DFT results

formula, space group, method, remark, e15 coefficient [C/m2], e22 coefficient [C/m2], e31 coefficient [C/m2], e33 coefficient [C/m2]
VCu3TeS3, R3m, r2SCAN, signs depend on the cell's orientation, -0.05, -0.12, -0.12, 0.02